First-principles data

At the ωB97X-D3(BJ) level, gaseous [CuI]2 (name: copper monoiodide dimer) shows a Cu–Cu interatomic distance of 2.429 Å and a minimum Cu-I distance of 2.515 Å. At the ωB97X-D3(BJ) level, gaseous [(CuF)2]⁻ (doublet, anion of: copper monofluoride dimer) shows a Cu–Cu interatomic distance of 2.746 Å and a minimum Cu-F distance of 1.807 Å. According to r2SCAN, a pair of substitutional copper atoms on the Al sublattice of aluminum [Fm-3m, no. 225] (supercell, N_sites = 108) has a Cu–Cu distance in the lowest-energy configuration found of 2.89 Å.